DFT results

Crystal	Case	Method	Remark	¹⁷O quadrupolar coupling constant C_Q [MHz]
amorphous InGaZnO4	O atom (bonded to 2 In and 2 Ga; 2.54 Å from the defect) at an O vacancy (charge +2; the missing O was bonded to 1 In, 1 Ga and 1 Zn; nearest metals Ga at 2.3 Å, In at 2.5 Å, Zn at 2.7 Å, Ga at 2.7 Å and Ga at 3.2 Å)	HSE06 on r²SCAN geometries	such values missed their lab check; a learned potential made the glass	4.47